Calculated properties

Formula  Space group  Case  Functional  Signed inversion gap at the G0W0 level (negative when bands are inverted) [eV]
ordered Hg0.5Cd0.5Te0.5Se0.5  R3m  start: HSE06  G₀W₀@HSE06 with spin-orbit coupling  0.30